DFT results

Q: What does DD-PBE0 on HSE06 geometries give for a complex of oxygen-site nitrogen and the indium vacancy in IGZO in P2/m (Ga and Zn ordered in rows, charge 0, spin 1, on the In site with 6 O at a mean 2.19 Å and the O site with 1 Ga and 3 In at a mean 2.15 Å, about C1 symmetry, nucleus: In with 5 O at 2.10 to 2.24 Å and 1 N at 2.36 Å, 2.36 Å from the atom with the most spin) (remark: the isotropic part lacks core polarization)?
A: The isotropic ¹¹⁵In hyperfine coupling a is 149 MHz and the axial ¹¹⁵In hyperfine coupling b (A∥ = a + 2b) is 13.5 MHz.

Q: What does RPBE//rev-vdW-DF2 give for the elementary step *SiI₂N(C(CH₃)(NCH(CH₃)₂))(CH(CH₃)₂) → *SiI₂ + *iPr-amd on the Si termination of CoSi₂(111) (iPr-amd: N,N'-diisopropylacetamidinate) (remark: not checked against measurements)?
A: The reaction energy (each species adsorbed separately) is -0.21 eV.

Q: What does HSE06 on r²SCAN geometries give for an O atom (bonded to 4 Zn at 1.87 to 2.40 Å) in amorphous In-Zn mixed oxide with a molar In-to-Zn ratio of 1:3 (sample 2, generated by quenching, no defect introduced) (remark: such values missed their lab check; a learned potential made the glass)?
A: The quadrupole coupling C_Q of ¹⁷O is 1.87 MHz.

Q: What does transition-state theory on PBE0-D3(BJ) give for the gas-phase reaction Ti(NEtMe)4 + H2O → Ti(NEtMe)3(OH) + HNEtMe (remark: not checked against measurements; the barrier from the reactants' complex may be much higher)?
A: The log10 of the rate per molecule in s⁻¹ under 100 Pa of the co-reactant (200 °C) is 0.1, the log10 of the rate per molecule in s⁻¹ under 100 Pa of the co-reactant (300 °C) is 0.3 and the log10 of the rate per molecule in s⁻¹ under 100 Pa of the co-reactant (400 °C) is 0.5.

Q: What does r²SCAN+rVV10 give for the reaction SiHCl3(g) → SiCl3* + H* (dissociative adsorption; SiCl3 goes to the Ge atom and H to the Si atom) at neighbouring atoms of two dimers in one row (bare Si and bare Ge) on 2×1 reconstruction of the clean Si(001) surface (surface supercell of 2.36 nm²)?
A: The zero-point correction to the activation barrier (from the adsorbed state) is -0.06 eV, the zero-point correction to the transition-state energy (relative to the separated reactants) is -0.05 eV and the zero-point correction to the adsorption energy before reaction is 0.01 eV.

Task: estimate the ωB97M-V/SMD//B3LYP-D4 result for OH⁻ attack on a Si(OH)F₂-OSi(OH)₃ cluster representing SiO₂ with Si–O bond rupture in aqueous medium (3 added explicit waters, c(etchant) = 1 mol/L, along the associative path) (remark: this method missed its lab check).
Answer: electronic energy of the reactant complex relative to the separated reactants -139.3 kJ/mol, electronic energy of the first transition state relative to the separated reactants (Si-O forms and H transfer) -104.9 kJ/mol, electronic energy of the intermediate relative to the separated reactants (adduct) -163.9 kJ/mol, electronic energy of the second transition state relative to the separated reactants (Si-O breaks) -89.9 kJ/mol and electronic energy of the product complex relative to the separated reactants -151.6 kJ/mol

Q: What does optB88-vdW//rev-vdW-DF2 give for the reaction Hf(N(CH3)2)3N* → Hf(N(CH3)2)2N* + N(CH3)2* on Hf/N-terminated HfN(100) (remark: this method puts whole depositions too far uphill; the program warned about an electronic state)?
A: The reaction energy (each species adsorbed separately) is 0.19 eV.

Task: estimate the harmonic transition-state theory on r²SCAN+rVV10//rev-vdW-DF2 result for the surface reaction Ni(TMEDA)Cl₂(ads) + AlCl₂(ads) → Ni(TMEDA)Cl(ads) + AlCl₃(ads) on NiAl(110) with Al/Ni termination (tmeda: tetramethylethylenediamine) (remark: the same calculation in rev-vdW-DF2 missed its lab check on barriers; the saddle is only one stage's, and another may be higher; a lower minimum lies just before the saddle; DFT didn't follow the whole path).
Answer: log10 of the forward rate constant in s⁻¹ (200 °C, per site at unit coverages) 7.7, log10 of the forward rate constant in s⁻¹ (300 °C, per site at unit coverages) 8.5 and log10 of the forward rate constant in s⁻¹ (400 °C, per site at unit coverages) 9.0

Q: What does rev-vdW-DF2 give for RhCl(PF₃) adsorbed on the Rh(111) surface precovered with 4.0 × 10^14 CO/cm² (A = 1.01 nm²) (remark: this method missed its lab check on clean surfaces)?
A: The formation energy (against Rh(s), HCl(g), HF(g), PH3(g) and H2(g)) is -3.01 eV and the change in adsorption energy from the clean surface (positive if weaker) is 0.19 eV.

Task: estimate the scalar-relativistic LDA result for an isolated pair of neutral P and Ga atoms (lowest electronic state found, relative to the separate atoms) (remark: not checked against measurements).
Answer: interaction energy (0.2 Å apart) 8811.2 eV, interaction energy (0.25 Å apart) 5505.8 eV, interaction energy (0.3 Å apart) 3577.0 eV, interaction energy (0.35 Å apart) 2403.2 eV, interaction energy (0.4 Å apart) 1678.0 eV and interaction energy (0.45 Å apart) 1215.4 eV

Q: What does PBEsol (partly with r²SCAN force constants) + T-matrix and Boltzmann transport give for Pb on Si's site in 4H-SiC in P63mc (4H polytype, hexagonal (h) Si site, neutral, averaged over directions) (remark: the same calculation in r2SCAN missed its lab check; from a small supercell, whose images affect the defect strongly)?
A: The lattice thermal conductivity at 300 K (1e17 defects/cm³) is 418 W/(m K), the lattice thermal conductivity at 300 K (1e18 defects/cm³) is 382 W/(m K), the lattice thermal conductivity at 300 K (1e19 defects/cm³) is 281 W/(m K) and the lattice thermal conductivity at 300 K (1e20 defects/cm³) is 130 W/(m K).

Q: What does HSE06 hybrid DFT give for tellurium-site fluorine in alpha-germanium telluride (each chemical potential set to the energy per atom of the pure element) (remark: not checked against measurements)?
A: The formation energy with Fermi level in mid gap is -1.55 eV, the most stable charge with Fermi level in mid gap is 1 e, the formation energy with Fermi level at valence band top (charge +1) is -1.91 eV and the formation energy with Fermi level at valence band top (charge -1) is -0.80 eV.

Q: What does RPBE//rev-vdW-DF2 give for AlHI(ads) → AlH(ads) + I(ads) on the Cu(111) surface (remark: this method puts whole depositions too far uphill; an adsorbate has partly split)?
A: The reaction energy (each species adsorbed separately) is -0.03 eV.

Task: estimate the scalar-relativistic PBE0 result for a free pair of neutral vanadium atoms (energies in the center-of-mass system, collision at zero impact parameter, lowest state found) (remark: not checked against measurements).
Answer: distance of closest approach (at 1 eV) 1.465 Å, distance of closest approach (at 3 eV) 1.385 Å, distance of closest approach (at 10 eV) 1.255 Å, distance of closest approach (at 30 eV) 1.091 Å, distance of closest approach (at 100 eV) 0.878 Å and distance of closest approach (at 300 eV) 0.689 Å

Q: What does scalar-relativistic MP2 give for the isolated neutral Al–Hg diatomic system (lowest electronic state found, classical scattering, repulsive part of the potential, vs. center-of-mass energy) (remark: not checked against measurements)?
A: The momentum-transfer cross section (at 100 eV) is 4.11 Å² and the momentum-transfer cross section (at 300 eV) is 2.53 Å².

Task: estimate the transition-state theory on optB88-vdW//r²SCAN+rVV10 result for the reaction Ru(dmbd)(CO)3 → Ru(dmbd)(CO)2* + CO (Ru(dmbd)(CO)3 = tricarbonyl(2,3-dimethylbutadiene)ruthenium) on amorphous Si₃N₄ with 4.3×10¹⁴ cm⁻² NH₂ and 4.3×10¹⁴ cm⁻² NH (in-plane cell area 1.16 nm², pressure of the gas 10 Pa) (remark: r2SCAN+rVV10 missed its lab check on sticking probabilities; its edge-sharing tetrahedra may be unusually reactive; one patch of a glass that a learned potential made; the slab has a lower form).
Answer: log10 of the net rate per site in s⁻¹, ignoring competing reactions (150 °C) -10.0, log10 of the net rate per site in s⁻¹, ignoring competing reactions (250 °C) -8.1, log10 of the net rate per site in s⁻¹, ignoring competing reactions (350 °C) -6.9 and log10 of the net rate per site in s⁻¹, ignoring competing reactions (450 °C) -5.9

Q: What does scalar-relativistic CCSD(T) give for the isolated neutral Se–Bi diatomic system (most stable electronic state found, E = 0 for the dissociated atoms) (remark: not checked against measurements; lacks spin-orbit coupling, which matters here)?
A: The interaction energy (1.8 Å apart) is 5.899 eV, the interaction energy (2 Å apart) is 0.193 eV and the interaction energy (2.2 Å apart) is -2.057 eV.

Task: estimate the r²SCAN+rVV10 result for F₂ on clean β-Ga₂O₃(010) (coverage 0.73 per nm², reacted: split into 2 × F (on Ga), 1 F-F bond opened) (remark: the program warned about an electronic state; the gap nearly closes, so it's sensitive to the cell and method; the surface is metastable, as it has a lower form).
Answer: net Bader charge on the adsorbate's original atoms -1.49 e, vacuum level shift on adsorption 0.60 eV and magnitude of the adsorbate's Hirshfeld spin moment 0.00 μB

Q: What does detailed balance with unit sticking on optB88-vdW//rev-vdW-DF2 give for CH2CCHCCH adsorbed on Mo(110) (remark: the same calculation in rev-vdW-DF2 missed its lab check on binding energies)?
A: The log10 of the desorption rate constant in s⁻¹ (200 °C) is -40.7, the log10 of the desorption rate constant in s⁻¹ (300 °C) is -30.0 and the log10 of the desorption rate constant in s⁻¹ (400 °C) is -22.6.

Task: estimate the optB88-vdW//rev-vdW-DF2 result for the elementary step Al(CH₃CH(CH₂)CH₃)3F* → Al(CH₃CH(CH₂)CH₃)2F* + CH₃CH(CH₂)CH₃* over the Al–Rh-terminated (110) surface of RhAl (remark: the same calculation in rev-vdW-DF2 missed its lab check).
Answer: activation barrier from the adsorbed reactant 0.73 eV

Task: estimate the rev-vdW-DF2 result for (CH₃)₂NNH₂* → CH₃N(CH₂)NH₂* + H* on EtCp-precovered Ru(0001) (1.9 EtCp/nm²) (A = 1.59 nm²) (remark: this method missed its lab check on clean surfaces' barriers; the clean surface's cell may differ in width).
Answer: energy of the transition state less that on the clean surface, both relative to the gas 0.84 eV

Q: What does rev-vdW-DF2 give for cyclo[C(CH₂)CHCHCHCH](ads) on Ir(211)?
A: The zero-point energy change on adsorption is 0.04 eV, the net Bader charge on the adsorbate is -0.10 e, the work function change on adsorption (one adsorbate per 1.09 nm²) is -0.95 eV and the highest harmonic wavenumber of the adsorbate is 3119 cm-1.

Q: What does r²SCAN + Boltzmann transport give for YAu₂ in I4/mmm (remark: this method missed its lab check)?
A: The phonon-limited resistivity at 295 K (along a) is 12.1 μΩ cm, the phonon-limited resistivity at 295 K (along c) is 8.87 μΩ cm and the phonon-limited resistivity at 295 K (averaged over directions) is 10.8 μΩ cm.

Q: What does DFT (PBEsol) give for Pt_3 on clean tetragonal W₂N(001) (β-Mo₂N structure) (most stable isomer lying flat on the surface) (remark: the surface is metastable, as it has a lower form; the flat form isn't level)?
A: The shortest Pt-Pt distance within the cluster is 2.52 Å, the shortest distance to a surface W atom is 2.53 Å, the net Bader charge on the cluster is -1.81 e, the net Hirshfeld spin moment on the cluster is 0.0 μB and the adhesion energy against the free cluster frozen in this shape (positive if bound) is 12.77 eV.